Simulation summary

Task: estimate the r2SCAN result for triclinic Ti4Ca4GeSi3O20 in P1.
Answer: per-atom electron population of the occupied Si(3p) states 0.9, occupied Si 3p band centre relative to the VBM -4.03 eV, per-atom electron population of the occupied O(2p) states 5.1 and occupied O 2p band centre relative to the VBM -2.26 eV